Computed values

Q: What does HSE06 hybrid DFT give for Nb on Ga's site in wurtzite GaN (P63mc) (charge +1, spin 1/2, about C1 symmetry, nucleus: Ga with 4 N at 1.93 to 1.97 Å, 3.18 Å from the atom with the most spin) (remark: the isotropic part lacks core polarization)?
A: The smallest-magnitude principal value of the ⁶⁹Ga hyperfine tensor is 103 MHz, the middle principal value of A(⁶⁹Ga) by magnitude is 103 MHz and the principal value of A(⁶⁹Ga) with the greatest magnitude is 114 MHz.